DFT results

DFT (PBEsol) run on Co2 Si1 (Pnma, no. 62), Co randomly substituted for Si, defect concentration 36% on the Si sublattice, 12.0 per 100 sites overall, FM starting configuration finished: typical Si–Si nearest-neighbor distance = 2.98 Å, typical dNN(Si→Co) = 2.28 Å, typical Co–Co nearest-neighbor distance = 2.34 Å